DFT results

r2SCAN+rVV10 run on isolated Al(ads) at step B (triangular microfacet) of Ru(0001) (remark: this method missed its lab check on metal adatoms; the slab's magnetism may be an artefact) finished: adatom adsorption energy at the lower step edge, referenced to the isolated atom (negative if bound) = -5.218 eV
transition-state theory on HSE06-D3(BJ)//r2SCAN+rVV10 with a ωB97M-V cluster correction run on Si0.5Ge0.5(100) surface with OH on the Si atom and H on the Ge atom of every dimer, on alternating sides of the dimer row, etch step (*Ge)2(*GeH)Si(OH) + H2O(g) + H2O(g) → (*Ge)2Si(OH)2 + *GeH2 + H2O(g) (H2O breaking the Si-Ge dimer bond, with a second H2O as the proton's relay), reacting Si: initial d(Si-O) = 1.66 Å, d(Si-Ge) = 2.39, 2.39, 2.46 Å, 2.46 Å bond broken, 1.22 nm² supercell (remark: r2SCAN+rVV10 missed its lab check on barriers; a higher saddle may lie on the way; one random arrangement of the alloy) finished: log10 of the forward rate constant (s⁻¹) at 25 °C, starting from the adsorbed reactant = -6.8, log10 of the forward rate constant (s⁻¹) at 250 °C, starting from the adsorbed reactant = 0.6, log10 of the forward rate constant (s⁻¹) at 600 °C, starting from the adsorbed reactant = 4.5
ωB97M-V//ωB97X-D3(BJ) run on gas-phase dissociative electron attachment e⁻ + S(NMe2)2 → S(NMe2)⁻ + NMe2 (remark: not checked against measurements) finished: 0 K thermochemical threshold energy = 0.91 eV
RPBE//rev-vdW-DF2 run on CH3OH* → CH3O* + H* on Cp-precovered Ir(111) (1.9 Cp/nm²), surface cell area 1.61 nm² (remark: the layer has a lower arrangement that the search missed; any barrier to entering the layer is left out) finished: energy of the activated complex relative to the reactant in the gas phase = 0.92 eV
DD-PBE0 on HSE06 geometries run on 4H-SiC, Al_Si-Ge_Si pair, 4H polytype, charge 0, spin 1/2, on the hexagonal site of Si and the hexagonal site of Si, about C1 symmetry, nucleus: Ge with 4 C at 1.95 to 1.98 Å, part of the defect, 4.84 Å from the atom with the most spin (remark: probably depends on the cell's size; the isotropic part lacks core polarization) finished: a_iso(⁷³Ge) = 9.00 MHz, ⁷³Ge dipolar hyperfine constant T (A∥ = a_iso + 2T) = -1.57 MHz
HSE06 ΔSCF on r2SCAN+rVV10 geometries run on amorphous InGaZnO4 with 6.9 OH groups/nm², C atom (in C2H5Al; bonded to 2 H, C and Al) of the adsorbed product of the step O-H* + O-AlEt2* → (O)2AlEt* + C2H6 (earlier: AlEt3 monomer binds at O-H and loses Et as C2H6), surface concentration Γ = 0.86 nm⁻² (remark: its lab check passed, but had no case like this; one small patch, and a learned potential made the glass; the surface is metastable, as it has a lower form; the product may have lower forms) finished: C 1s BE (vs. E_vac of the adsorbate-free surface, one-point calibration to experiment) = 287.79 eV
r2SCAN run on amorphous phase of In-Ga-Zn-O with 3:2:1 cation stoichiometry, O atom (bonded to 2 In and 1 Ga; 3.00 Å from the defect) at an O vacancy (charge +2; the missing O was bonded to 1 In, 1 Ga and 1 Zn; nearest metals Ga at 2.1 Å, Zn at 2.1 Å, In at 2.2 Å, Ga at 3.1 Å and Ga at 3.3 Å) (remark: such values missed their lab check; a learned potential made the glass) finished: C_Q(¹⁷O) = 4.96 MHz, asymmetry η_Q of the quadrupole coupling tensor = 0.57
optB88-vdW//rev-vdW-DF2 run on elementary step Hf(HBr)(NH2)Br3* → Hf(NH2)Br3* + HBr* on HfN(100) with mixed Hf/N termination (remark: the same calculation in rev-vdW-DF2 missed its lab check; freeing the products takes more than this barrier; a reactant or product has no intact minimum) finished: energy barrier for the surface reaction from the adsorbed initial state = 0.19 eV
rev-vdW-DF2 run on hydroxylated α-cristobalite SiO2(101) (single silanols, 4.9 OH/nm²), band of the O-H stretch of OH bonded to Si (one mode per cell) at the reacting site after the step Ru(chd)(CO)3 → Ru(chd)(CO)2* + CO (chd = 1,3-cyclohexadiene), cell area 1.6 nm² (remark: the product may have lower forms) finished: average interatomic distance in the bonds that stretch = 0.972 Å
PBEsol ΔSCF on r2SCAN+rVV10 geometries run on bare Cu(111), surface Cu atom (bonded to H and 9 Cu; level with the adsorbate-free surface's top heavy atom; one of 3 alike) beside the adsorbed product of the step SiHMe3 → SiMe3* + H*, coverage 1.14 per nm² (remark: its lab check passed, but had no case like this; the product may have lower forms) finished: E_B(Cu 2p3/2) (E_F = 0, calibrated to one experimental line) = 932.73 eV, Cu 2p3/2 relative binding energy (substrate line set to zero) = -0.08 eV
RPBE ΔSCF on r2SCAN+rVV10 geometries run on pristine Mo(110), N atom (in C2H6N; bonded to 2 C, and to 2 Mo of the surface) of reacted W(NtBu)2(NMe2)2 (split into C10H24N3W (on Mo) and C2H6N (on Mo)), surface concentration Γ = 0.65 nm⁻² (remark: not checked against measurements; other products may be lower) finished: core-level N 1s binding-energy shift (relative to N bonded to 2 C and W in gaseous W(NtBu)2(NMe2)2, after adding the adsorbate-free surface's work function) = -0.29 eV
HISS run on Ga dangling bond with two As and one O back-bond near the Al2O3/cation-terminated In0.5Ga0.5As(001) interface, 0.5 Å into the In0.5Ga0.5As from interface 1, the upper cation-terminated (001) face of In0.5Ga0.5As against Al2O3, total charge 0, reaction: Ga• + HF → Ga-F + H (remark: one path at one site in one model; an end point may not be fully relaxed; not checked against measurements) finished: asymptotic reaction energy (separated reactants to separated products) = 0.58 eV
HSE06 ΔSCF on r2SCAN geometries run on α-Al2O3 (R-3c), Cl_O-Ga_Al pair, charge +1, atom: Cl with 3 Al at 2.13 to 2.25 Å, 1 Ga at 2.30 Å and 7 O at 2.68 to 2.75 Å, part of the defect (remark: such values missed their lab check, which had only other elements) finished: ΔE_B(Cl 2p) relative to Cl_O (q = +1) = -0.09 eV
TASK run on a Si vacancy with added 2 H near the interface of SiO2 on Si0.75Ge0.25(001) strained to Si, 0.9 Å into the Si0.75Ge0.25 from interface 1 (remark: one site in one model; shallow levels aren't counted; includes a wider rearrangement of the stack) finished: stable charge state for E_F from E_V to E_C in Si0.75Ge0.25 = 0.00 e
r2SCAN run on ZnSe (zinc selenide), Li_Zn-Va_Se pair, charge -1, C3v symmetry, local vibrational mode: the only one, 2-fold degenerate (remark: the structure may be metastable in r2SCAN) finished: Δω_harm (⁷Li → ⁶Li at the defect) = 28.4 1/cm
DD-PBE0 on HSE06 geometries run on beta-Si3N4 (P6_3/m), Rh_i, charge 0, spin 1/2, about C1 symmetry, nucleus: Si with 4 N at 1.73 to 1.75 Å, 2.72 Å from the atom with the most spin (remark: the isotropic part lacks core polarization) finished: isotropic ²⁹Si hyperfine parameter A_iso = 2.07 MHz, ²⁹Si dipolar hyperfine coupling T (A∥ = a_iso + 2T) = -0.46 MHz
ωB97M-V without VV10//ωB97X-D3(BJ) run on gaseous YCl2(OSiMe3), name: dichloro(trimethylsiloxo)yttrium finished: permanent electric dipole moment = 2.65 D
rev-vdW-DF2 run on Al(C2H5)3 on the Al/Co-terminated (110) surface of CoAl at an initial Cl coverage of 4.4 atoms nm⁻², surface cell area 0.91 nm² (remark: the layer rearranges into a higher form than its reference, and a lower one may exist; an adsorbed state may be short-lived; it may split as it lands) finished: net charge of the adsorbed species by Bader analysis = 0.26 e, work function shift upon adsorption = 0.00 eV, highest adsorbate normal-mode frequency (harmonic approximation) = 3025 1/cm
r2SCAN on r2SCAN+rVV10 geometries run on fluorinated β-Ga2O3(010), with 2.9 terminal F and 8.7 bridging F per nm², reacted HfCl4 (split into Cl3Hf (on F and Ga) and Cl (on Ga)), coverage 0.73 per nm² (remark: the surface is metastable, as it has a lower form; other products may be lower) finished: adsorbate-induced VL shift vs. the surface before adsorption = -0.03 eV
PBE0-D3(BJ)//ωB97X-D3(BJ) run on product complex (PC) for the abstraction Ti(CH3)Cl3(g) + SiCl3(g) → Ti(CH3)Cl2(g) + SiCl4(g), spin-1/2 state (remark: not checked against measurements) finished: enthalpy change from the free reactants at 298 K = -67.1 kJ mol⁻¹
r2SCAN+rVV10 run on polar orthorhombic (Pca21) ZrO2 with uncompensated vacancies on 1.56% of the O sites, clamped to the polar phase's (001) plane at 0% biaxial strain, in its own lowest orientation, Zr32O63 cell finished: effective coordination number (ECN) of Zr = 6.6, average first-shell bond length of Zr = 2.145 Å, effective coordination number (ECN) of O = 3.4, average first-shell bond length of O = 2.144 Å
LAK on r2SCAN geometries run on amorphous InZnO_x (In/Zn = 1/2), Zn atom (bonded to 4 O; 2.65 Å from the defect) at interstitial H (charge -1; as a hydroxyl; nearest metals Zn at 2.2 Å, Zn at 2.4 Å, Zn at 2.5 Å, Zn at 2.5 Å and Zn at 2.6 Å) (remark: such values missed their lab check; a learned potential made the glass; it may ionize in a larger cell; metals trap two of the electrons, and in HSE06 such forms are almost never as stable as charge +1; includes a lasting rearrangement of the glass) finished: ⁶⁷Zn quadrupole coupling constant (C_Q) = -14.6 MHz
r2SCAN run on one additional F atom incorporated in an amorphous Cu50Ta50 matrix, individual cell, minimum-energy site, local environment: Ta at 2.11, 2.15, 2.24, 2.57 Å (remark: a learned potential made the glass) finished: AIM charge of F = -0.83 e, rough estimate of the partial volume of fluorine = 9.1 Å³, displacement of the most displaced host atom (Cu) = 0.93 Å
r2SCAN-D4/SMD//B3LYP-D4 with no outer waters run on the aqueous equilibrium [Pt(OH)4(H2O)2] + C2H2O4 ⇌ [Pt(C2O4)(OH)2(H2O)2] + 2 H2O, ligand, in any protonation state: oxalate (remark: not checked against measurements, and ωB97M-V/SMD's mean absolute error on binding constants is 9.3 log units) finished: common logarithm of the reaction equilibrium constant at 25 °C = 14.0